When the As2O5(100)/NaTmS2(10-14) interface is calculated with r²SCAN+rVV10 with HSE06 band edges (remark: 4f levels left out), the VBO (As2O5 relative to NaTmS2) is -2.92 eV and the CBO (As2O5 relative to NaTmS2) is -2.30 eV.

We ran r²SCAN+rVV10 on Fm-3m Ag(100) on R-3m Ba3Nb2O8(01-15), fit 4 and found that its shortest interfacial contact distance is 2.33 Å and its interface dipole is 0.967 eV.

When P21/m HfS3(001) on I-42m Zr3GeO8(001) is calculated with r²SCAN+rVV10 with HSE06 band edges, the VBO (HfS3 relative to Zr3GeO8) is 1.66 eV and the CBO (HfS3 relative to Zr3GeO8) is -2.11 eV.

When I4/mmm In(110) on Pnma Pt2Ge3(001) is calculated with r²SCAN+rVV10, the work of separation (WoS) is 1.70 J/m^2, the shortest interfacial contact distance is 2.72 Å and the junction contact potential is -0.497 eV.

When a TaB2/GaSb(100) Schottky junction is calculated with r2SCAN meta-GGA, the specific interfacial energy is 1.38 J/m^2.

When the MoSe2(0001)/LaYO3(100) interface is calculated with r²SCAN+rVV10 with HSE06 band edges, the VBO (MoSe2 relative to LaYO3) is 1.20 eV and the CBO (MoSe2 relative to LaYO3) is -3.75 eV.

When Ba4Sb2O(101) deposited on BaO2H2(10-1) is calculated with r²SCAN+rVV10, the work of separation (WoS) is 0.748 J/m^2, the shortest interfacial contact distance is 2.50 Å and the interface dipole is 0.253 eV.

When Co3Ni (P63/mmc) is calculated with r2SCAN meta-GGA, the formation energy from the elements is 0.0 eV atom⁻¹.

When rhombohedral MoS2(0001) deposited on In2Si2O7(110) is calculated with r²SCAN+rVV10, the work of separation (WoS) is 0.344 J/m^2, the shortest interfacial contact distance is 2.85 Å and the interface dipole is -0.282 eV.

We ran r²SCAN with HSE06 band edges on the HfPb/amorphous SiO2 interface (remark: a learned potential made the glass; doubtful) and found that its Φ_Bp is 5.05 eV.

When Mo2GaC(10-12) deposited on AuBr(001) is calculated with r²SCAN+rVV10, the shortest interfacial contact distance is 2.63 Å and the interface dipole is -0.961 eV.

We ran r²SCAN+rVV10 with HSE06 band edges on Ta3B2(111)/rhombohedral InSe(0001) (remark: this method failed a lab check: a barrier's change between two metals on one substrate) and found that its Φ_Bn is 0.617 eV and its Φ_Bp is 0.507 eV.

When ZrIr3(100) deposited on Cs2S(001) is calculated with r²SCAN+rVV10 (remark: this method failed a lab check: work of separation), the work of separation (WoS) is 1.58 J/m^2.

We ran r²SCAN+rVV10 with HSE06 band edges on Nb2Se3(10-1)/Ga2AsP(100) [zincblende (110)] (remark: this method failed a lab check: a barrier's change between two metals on one substrate) and found that its Φ_Bn is 1.17 eV and its Φ_Bp is 0.585 eV.

We ran r²SCAN+rVV10 on V2C(111) deposited on TiN(100) and found that its work of separation (WoS) is 3.27 J/m^2, its shortest interfacial contact distance is 1.89 Å and its junction contact potential is 0.957 eV.

We ran r²SCAN+rVV10 on P63/mmc Hf(10-10) on Pbca HfO2(001) (remark: this method failed a lab check: work of separation) and found that its work of separation (WoS) is 2.95 J/m^2.